| formula | symmetry | case | method | result |
|---|---|---|---|---|
| AuPd4Ac | No. 65 | - | r²SCAN | density 12.08 g/cm³; decomposition energy ΔEd (compound minus competing phases) -21 meV/atom; crystal binding energy relative to isolated atoms 4.56 eV per atom; density of states at the Fermi energy 0.47 per eV per atom |
| PtBi2O4 | No. 64 | - | r2SCAN+D4 | total magnetic moment per atom 0.00 μB per atom |
| Pt7Ni2 | No. 71 | (001) surface | r²SCAN | surface energy γ 1.73 J m-2 |
| BaLa2ZnSe5 | P21/c | - | r2SCAN+rVV10 | density 5.64 g/cm³; decomposition energy ΔEd (compound minus competing phases) 63 meV/atom; crystal binding energy relative to isolated atoms 4.85 eV per atom |
| VSbO5 | No. 62 | - | r2SCAN+U+rVV10 | modulus of rigidity 42 GPa; Young's modulus of elasticity 104 GPa |
| Al2Ca4As2Se3 | No. 166 | - | HSE06 | calculated energy gap 1.38 eV |
| Bi2CuLa | No. 129 | (102) surface | r2SCAN+rVV10 | work function 3.80 eV |
| GaSbTe | No. 55 | - | r2SCAN+D4 | formation enthalpy -0.29 eV per atom |